Sn2PbSi (P3m1) by DFT (PBE) → mean density of states in a window of roughly ±0.2 eV centred on E_F 0.162 states/eV per atom, modulus of rigidity (Hill average) 20.68 GPa, E_VRH 52.45 GPa, elastic modulus C11 66.14 GPa, elastic modulus C12 26.85 GPa, elastic modulus C13 18.27 GPa